Intact adsorbed SiI4 on amorphous Al2O3 with 7.2 OH groups/nm² (surface coverage 0.90 nm⁻²) was studied in r2SCAN on r2SCAN+rVV10 geometries (remark: one small patch, and a learned potential made the glass; the surface is metastable, as it has a lower form; at best metastable, as a reacted form is lower), where its shift of the vacuum level by the adsorbate (relative to the adsorbate-free surface) equals 1.45 eV.

Intact adsorbed (3-aminopropyl)triethoxysilane on (101) face of alpha-cristobalite SiO2 carrying 4.9 hydroxyls per square nanometre as single silanols (surface coverage 0.61 nm⁻²) was studied in r2SCAN on r2SCAN+rVV10 geometries, where its shift of the vacuum level by the adsorbate (relative to the adsorbate-free surface) equals -0.65 eV.

Within r2SCAN on r2SCAN+rVV10 geometries, intact adsorbed acetic acid on hydroxylated monoclinic HfO2(-111) surface (2.3 terminal OH/nm², 2.3 bridging OH/nm²) (surface coverage 0.76 nm⁻²) (remark: at best metastable, as a reacted form is lower) is found to have a shift of the vacuum level by the adsorbate (relative to the adsorbate-free surface) of -0.32 eV.

Reacted SiCl2 (split into ClSi (on Si) and Cl (on Si)) on bare Si(100), with buckled dimers (p(2×2)) (coverage 0.85 per nm²) was studied in r2SCAN on r2SCAN+rVV10 geometries (remark: other products may be lower), where its shift of the vacuum level by the adsorbate (relative to the adsorbate-free surface) equals 0.05 eV.